DFT results

Crystal, Symmetry, Method, Result, experiment
orthorhombic Na₂PtS₂, Cmc2₁, r²SCAN+rVV10, density 5.16 g/cm3; decomposition energy ΔE_d (compound minus competing phases) -23 meV/atom; cohesive energy of the solid 3.92 eV per atom, -
tetragonal KNa₂Sb₄Zn₂, P4/nmm, r2SCAN, density 4.74 g/cm3; decomposition energy ΔE_d (compound minus competing phases) 45 meV/atom; cohesive energy of the solid 2.16 eV per atom; DOS(E_F) 0.26 per eV per atom, -
rhombohedral Al₃Ca₂Zn, R-3m, PBEsol, density 3.08 g/cm3; DOS(E_F) 0.54 per eV per atom, -
LaPdCuSi2, I-4m2, LDA, density 7.19 g/cm3; DOS(E_F) 0.37 per eV per atom, -
monoclinic HO₃Sb, Cc, r2SCAN, density 5.55 g/cm3; decomposition energy ΔE_d (compound minus competing phases) -9 meV/atom; cohesive energy of the solid 3.99 eV per atom, -
tetragonal CaF₄Tl₂, I4/mmm, r2SCAN, density 6.51 g/cm3; decomposition energy ΔE_d (compound minus competing phases) 20 meV/atom; cohesive energy of the solid 4.27 eV per atom, -
rhombohedral BiLiTe₂, R-3m, r²SCAN+rVV10, density 6.66 g/cm3; decomposition energy ΔE_d (compound minus competing phases) 4 meV/atom, -
monoclinic AcO₆Ra₂Ta, C2/m, r2SCAN, density 9.14 g/cm3; decomposition energy ΔE_d (compound minus competing phases) -17 meV/atom; cohesive energy of the solid 6.42 eV per atom, -
cubic BiNiTe, P2₁3, r2SCAN, density 9.70 g/cm3; decomposition energy ΔE_d (compound minus competing phases) 18 meV/atom; cohesive energy of the solid 3.21 eV per atom; DOS(E_F) 0.55 per eV per atom, -
monoclinic CrGa₂S₄, C2/m, r²SCAN+rVV10, density 3.77 g/cm3; decomposition energy ΔE_d (compound minus competing phases) 62 meV/atom; cohesive energy of the solid 4.00 eV per atom, "CrGa2S4 (spinel, Fd-3m): density = 4.31 g/cm³ (X-ray density)"
trigonal Mg₂Sb, P-3m1, r²SCAN+rVV10, density 3.18 g/cm3; decomposition energy ΔE_d (compound minus competing phases) 125 meV/atom; cohesive energy of the solid 2.43 eV per atom, -
YCBr, C2/m, r2SCAN, density 4.48 g/cm3; decomposition energy ΔE_d (compound minus competing phases) -8 meV/atom; cohesive energy of the solid 5.65 eV per atom; DOS(E_F) 0.25 per eV per atom, -